Simulation summary

C (space group Fd-3m, cubic), Mg–Sn complex (Mg_{C}–Sn_{C}), charge state +1, total spin 1/2, point group approx. Cs
functional: r²SCAN on HSE06 geometries
total spin population on the C atoms: 0.98 electrons
total spin population on the Mg atoms: 0.01 electrons
total spin population on the Sn atoms: 0.01 electrons

alpha-quartz SiO2, C–Cu complex (C_{O}–Cu_{i}), q = +2, S = 1/2, approximately C1 symmetry
functional: PBEsol on HSE06 geometries
remark: may be spin-contaminated
total spin population on the C atoms: 0.86 electrons
total spin population on the Cu atoms: -0.01 electrons
total spin population on the O atoms: 0.12 electrons
total spin population on the Si atoms: 0.04 electrons